{"formula": "Co3Si2Ge2", "sg": "Cm", "xc": "SG4", "remark": "doubtful: the cell and its end members may not have kept one structure", "mixing energy relative to Co3Ge4 and Co3Si4 in the C2/m structure [meV per atom]": 12.38}